{"formula": "ThBaP₂", "sg": "No. 166", "case": "temperature: 600, bands: hse06, carriers: electrons, doping: 19", "xc": "AMSET without the carriers' screening of phonons (r²SCAN's bands fitted to HSE06's, with spin-orbit coupling)", "n-type Seebeck coefficient S (10¹⁹ cm⁻³, 600 K, AMSET) [μV/K]": -341, "peak n-type thermoelectric power factor S²σ at 600 K from AMSET [μW/(cm K²)]": 17.5, "AMSET power factor at 600 K and optimal electron doping along the most favourable axis [μW/(cm K²)]": 18.0, "AMSET n-type PF_best/PF_worst at 600 K and the optimal doping for the best axis": 1.0, "peak dimensionless figure of merit for electron carriers at 600 K with an assumed phonon thermal conductivity κ_ph": 0.63}
{"formula": "CsNaSn2Sb2", "sg": "P3m1", "case": "temperature: 600, bands: hse06, carriers: electrons, doping: 19", "xc": "AMSET without the carriers' screening of phonons (r²SCAN's bands fitted to HSE06's, with spin-orbit coupling)", "n-type Seebeck coefficient S (10¹⁹ cm⁻³, 600 K, AMSET) [μV/K]": -365, "peak n-type thermoelectric power factor S²σ at 600 K from AMSET [μW/(cm K²)]": 37.4, "AMSET power factor at 600 K and optimal electron doping along the most favourable axis [μW/(cm K²)]": 48.9, "AMSET n-type PF_best/PF_worst at 600 K and the optimal doping for the best axis": 3.4, "peak dimensionless figure of merit for electron carriers at 600 K with an assumed phonon thermal conductivity κ_ph": 1.21}
{"formula": "ZnHg₃S₄", "sg": "No. 121", "case": "temperature: 600, bands: hse06, carriers: electrons, doping: 19", "xc": "AMSET without the carriers' screening of phonons (r²SCAN's bands fitted to HSE06's, with spin-orbit coupling)", "n-type Seebeck coefficient S (10¹⁹ cm⁻³, 600 K, AMSET) [μV/K]": -129, "peak n-type thermoelectric power factor S²σ at 600 K from AMSET [μW/(cm K²)]": 3.0, "AMSET power factor at 600 K and optimal electron doping along the most favourable axis [μW/(cm K²)]": 3.1, "AMSET n-type PF_best/PF_worst at 600 K and the optimal doping for the best axis": 1.1, "peak dimensionless figure of merit for electron carriers at 600 K with an assumed phonon thermal conductivity κ_ph": 0.16}
{"formula": "SiAsTe", "sg": "No. 52", "case": "temperature: 600, bands: hse06, carriers: electrons, doping: 19", "xc": "AMSET without the carriers' screening of phonons (r²SCAN's bands fitted to HSE06's, with spin-orbit coupling)", "n-type Seebeck coefficient S (10¹⁹ cm⁻³, 600 K, AMSET) [μV/K]": -389, "peak n-type thermoelectric power factor S²σ at 600 K from AMSET [μW/(cm K²)]": 11.2, "AMSET power factor at 600 K and optimal electron doping along the most favourable axis [μW/(cm K²)]": 18.1, "AMSET n-type PF_best/PF_worst at 600 K and the optimal doping for the best axis": 3.9, "peak dimensionless figure of merit for electron carriers at 600 K with an assumed phonon thermal conductivity κ_ph": 0.53}
{"formula": "Na4Sn2Sb2IBr", "sg": "R3m", "case": "temperature: 600, bands: hse06, carriers: electrons, doping: 19", "xc": "AMSET without the carriers' screening of phonons (r²SCAN's bands fitted to HSE06's, with spin-orbit coupling)", "n-type Seebeck coefficient S (10¹⁹ cm⁻³, 600 K, AMSET) [μV/K]": -392, "peak n-type thermoelectric power factor S²σ at 600 K from AMSET [μW/(cm K²)]": 25.7, "AMSET power factor at 600 K and optimal electron doping along the most favourable axis [μW/(cm K²)]": 38.2, "AMSET n-type PF_best/PF_worst at 600 K and the optimal doping for the best axis": 26.5, "peak dimensionless figure of merit for electron carriers at 600 K with an assumed phonon thermal conductivity κ_ph": 0.84}
{"formula": "NbTlSe₃", "sg": "No. 14", "case": "temperature: 600, bands: hse06, carriers: electrons, doping: 19", "xc": "AMSET without the carriers' screening of phonons (r²SCAN's bands fitted to HSE06's, with spin-orbit coupling)", "n-type Seebeck coefficient S (10¹⁹ cm⁻³, 600 K, AMSET) [μV/K]": -442, "peak n-type thermoelectric power factor S²σ at 600 K from AMSET [μW/(cm K²)]": 6.6, "AMSET power factor at 600 K and optimal electron doping along the most favourable axis [μW/(cm K²)]": 17.9, "AMSET n-type PF_best/PF_worst at 600 K and the optimal doping for the best axis": 46.3, "peak dimensionless figure of merit for electron carriers at 600 K with an assumed phonon thermal conductivity κ_ph": 0.32}
{"formula": "ZnAs₂ (zinc diarsenide)", "sg": "No. 92", "case": "temperature: 600, bands: hse06, carriers: electrons, doping: 19", "xc": "AMSET without the carriers' screening of phonons (r²SCAN's bands fitted to HSE06's, with spin-orbit coupling)", "n-type Seebeck coefficient S (10¹⁹ cm⁻³, 600 K, AMSET) [μV/K]": -489, "peak n-type thermoelectric power factor S²σ at 600 K from AMSET [μW/(cm K²)]": 76.5, "AMSET power factor at 600 K and optimal electron doping along the most favourable axis [μW/(cm K²)]": 104.3, "AMSET n-type PF_best/PF_worst at 600 K and the optimal doping for the best axis": 4.9, "peak dimensionless figure of merit for electron carriers at 600 K with an assumed phonon thermal conductivity κ_ph": 1.78}
{"formula": "InTl₃TeSe₃", "sg": "No. 8", "case": "temperature: 600, bands: hse06, carriers: electrons, doping: 19", "xc": "AMSET without the carriers' screening of phonons (r²SCAN's bands fitted to HSE06's, with spin-orbit coupling)", "n-type Seebeck coefficient S (10¹⁹ cm⁻³, 600 K, AMSET) [μV/K]": -277, "peak n-type thermoelectric power factor S²σ at 600 K from AMSET [μW/(cm K²)]": 8.1, "AMSET power factor at 600 K and optimal electron doping along the most favourable axis [μW/(cm K²)]": 9.1, "AMSET n-type PF_best/PF_worst at 600 K and the optimal doping for the best axis": 1.3, "peak dimensionless figure of merit for electron carriers at 600 K with an assumed phonon thermal conductivity κ_ph": 0.32}
{"formula": "LaAsSe", "sg": "No. 62", "case": "temperature: 600, bands: hse06, carriers: electrons, doping: 19", "xc": "AMSET without the carriers' screening of phonons (r²SCAN's bands fitted to HSE06's, with spin-orbit coupling)", "n-type Seebeck coefficient S (10¹⁹ cm⁻³, 600 K, AMSET) [μV/K]": -352, "peak n-type thermoelectric power factor S²σ at 600 K from AMSET [μW/(cm K²)]": 22.2, "AMSET power factor at 600 K and optimal electron doping along the most favourable axis [μW/(cm K²)]": 53.6, "AMSET n-type PF_best/PF_worst at 600 K and the optimal doping for the best axis": 19.0, "peak dimensionless figure of merit for electron carriers at 600 K with an assumed phonon thermal conductivity κ_ph": 0.81}
{"formula": "CaBa₃Te₂S₃", "sg": "No. 176", "case": "temperature: 600, bands: hse06, carriers: electrons, doping: 19", "xc": "AMSET without the carriers' screening of phonons (r²SCAN's bands fitted to HSE06's, with spin-orbit coupling)", "n-type Seebeck coefficient S (10¹⁹ cm⁻³, 600 K, AMSET) [μV/K]": -440, "peak n-type thermoelectric power factor S²σ at 600 K from AMSET [μW/(cm K²)]": 28.6, "AMSET power factor at 600 K and optimal electron doping along the most favourable axis [μW/(cm K²)]": 85.8, "AMSET n-type PF_best/PF_worst at 600 K and the optimal doping for the best axis": 1000, "peak dimensionless figure of merit for electron carriers at 600 K with an assumed phonon thermal conductivity κ_ph": 1.07}
{"formula": "InNaSb₂", "sg": "No. 113", "case": "temperature: 600, bands: hse06, carriers: electrons, doping: 19", "xc": "AMSET without the carriers' screening of phonons (r²SCAN's bands fitted to HSE06's, with spin-orbit coupling)", "n-type Seebeck coefficient S (10¹⁹ cm⁻³, 600 K, AMSET) [μV/K]": -335, "AMSET power factor at 600 K and optimal electron doping along the most favourable axis [μW/(cm K²)]": 49.5, "AMSET n-type PF_best/PF_worst at 600 K and the optimal doping for the best axis": 1.6}
{"formula": "NiHg₃K₂O₆", "sg": "No. 148", "case": "temperature: 600, bands: hse06, carriers: electrons, doping: 19", "xc": "AMSET without the carriers' screening of phonons (r²SCAN's bands fitted to HSE06's, with spin-orbit coupling)", "n-type Seebeck coefficient S (10¹⁹ cm⁻³, 600 K, AMSET) [μV/K]": -606, "peak n-type thermoelectric power factor S²σ at 600 K from AMSET [μW/(cm K²)]": 2.2, "AMSET power factor at 600 K and optimal electron doping along the most favourable axis [μW/(cm K²)]": 2.2, "AMSET n-type PF_best/PF_worst at 600 K and the optimal doping for the best axis": 1.0, "peak dimensionless figure of merit for electron carriers at 600 K with an assumed phonon thermal conductivity κ_ph": 0.13}
{"formula": "Li5SrMgBi2Sb", "sg": "R3m", "case": "temperature: 600, bands: hse06, carriers: electrons, doping: 19", "xc": "AMSET without the carriers' screening of phonons (r²SCAN's bands fitted to HSE06's, with spin-orbit coupling)", "n-type Seebeck coefficient S (10¹⁹ cm⁻³, 600 K, AMSET) [μV/K]": -440, "peak n-type thermoelectric power factor S²σ at 600 K from AMSET [μW/(cm K²)]": 25.1, "AMSET power factor at 600 K and optimal electron doping along the most favourable axis [μW/(cm K²)]": 36.2, "AMSET n-type PF_best/PF_worst at 600 K and the optimal doping for the best axis": 12.4, "peak dimensionless figure of merit for electron carriers at 600 K with an assumed phonon thermal conductivity κ_ph": 0.96}